With r²SCAN, we obtain for In incorporated on the Hf sublattice (InHf) in a sheet of HfSHBr (on 1 of 9 sublattice sites) a substitution energy of 5.18 eV.

Calculations on the (100) Ca2Zn3 surface (space group Immm, #71) (8.8 Å slab) with r²SCAN yield an average nearest-neighbor distance of 2.774 Å, an extent of the slab's atomic coordinates along the surface normal of 6.958 Å and a min. internuclear distance of 2.463 Å.

With SG4, we obtain for a neutral vacancy on the Al sublattice (VAl) (site 3 of 4) in FeAl5 (space group P2_1/m, #11) (supercell size: 36 atoms) a D(E) averaged from about 0.4 eV below to about 0.4 eV above EF of 0.417 states/eV per atom.

Calculations on Co incorporated on the Ni sublattice (CoNi) (6-fold site) in PuNi5 (space group P6/mmm, #191) (on 1 of 30 sublattice sites) with GGA-PBEsol (remark: doubtful) yield a D(E) averaged from about 0.4 eV below to about 0.4 eV above EF of 1.885 states/eV per atom, a spin polarization ratio near the Fermi energy of 71.06 %, a cell spin magnetic moment of 17.2 μB and a largest local magnetic moment (spin contribution) of 4.454 μB.

With GGA-PBEsol, we obtain for the (101) CaNi4Sb2 surface (space group I4/mcm, #140) (13.5 Å slab) a surface energy of 1.34 J m⁻².

With r²SCAN, we obtain for a neutral vacancy on the S sublattice (VS) (site 4 of 4) in a sheet of Hf3PtS8 (36-atom supercell, referenced to the pure elements) a defect formation energy of 1.91 eV.

With LDA, we obtain for Ti3MoAl2 (space group P-3m1, #164) a D(E) averaged from about 0.2 eV below to about 0.2 eV above EF of 0.478 states/eV per atom.

With r²SCAN+rVV10, we obtain for P incorporated on the Te sublattice (PTe) (site 1 of 6) in TiMo3Se2Te6 (space group P3m1, #156) (on 1 of 18 sublattice sites) a D(E) averaged from about 0.4 eV below to about 0.4 eV above EF of 0.317 states/eV per atom.

Calculations on Ga incorporated on the Cd sublattice (GaCd) in CdSnZn2Te4 (space group I-4, #82) (on 1 of 4 sublattice sites) with LDA (remark: doubtful: it includes the strain energy of another functional's geometry) yield a substitution energy of 0.58 eV.

With GGA-PBEsol, we obtain for Sb incorporated on the Se sublattice (SbSe) (site 1 of 3) in PdGeSe3 (space group C2/m, #12) (on 1 of 18 sublattice sites) a theoretical E_gap (HOMO-LUMO) of 0.000 eV.

Calculations on the (11-20) Cu7Al surface (space group R-3m, #166) (5.2 Å slab) with GGA-PBEsol (remark: doubtful: the k-mesh, or the interpolation on it, may be too coarse) yield a D(E) averaged from about 0.2 eV below to about 0.2 eV above EF of 0.346 states/eV per atom.

Calculations on HfNi3Ge2 (space group P6_3/mmc, #194) with GGA-PBEsol yield a D(E) averaged from about 0.4 eV below to about 0.4 eV above EF of 0.579 states/eV per atom, a Voigt–Reuss–Hill shear modulus of 70.81 GPa, a Hill Young's modulus EH of 188.4 GPa, an elastic stiffness constant C11 of 300.2 GPa, an elastic stiffness constant C12 of 160.2 GPa and an elastic stiffness constant C13 of 121.5 GPa.

With r²SCAN, we obtain for C incorporated on the P sublattice (CP) in Ga2AlN2P (space group P6_3mc, #186) (on 1 of 6 sublattice sites) a cell parameter a of 3.323 Å, a c of 16.57 Å, an average distance from the dopant site to its 4 nearest neighbors of 1.950 Å and a volumetric strain based on volume per atom of -3.384 %.

With GGA-PBEsol, we obtain for Hf2RhAl3 (space group R-3m, #166) a K0 of 150 GPa.

Calculations on Ti3Pd3Si2Ge (space group P-6, #174) with PET-MAD-S 1.6 (machine-learned potential) yield a ΔHf of -0.80 eV per atom.

With r²SCAN, we obtain for Pb incorporated on the Mg sublattice (PbMg) in Ba2MgAl7 (space group P-4m2, #115) (on 1 of 4 sublattice sites) a substitution energy of -0.03 eV.